Simulation summary

When monoclinic ordered PbSnSe0.5Te0.75S0.75 in Pm is calculated with r2SCANh (remark: doubtful), the computed band gap is 0.4 eV.
When monoclinic ordered Mg0.5Zn0.5Pb2SnSe2S2 in Pm is calculated with hybrid DFT (HSE06), the computed band gap is 0.7 eV.
We ran HSE03 on Ca2SmIr in Cmcm and found that its computed band gap is 0.0 eV.
When Cu2ZnSnS4 in Pmn21 is calculated with hybrid DFT (HSE06), the computed band gap is 1.4 eV.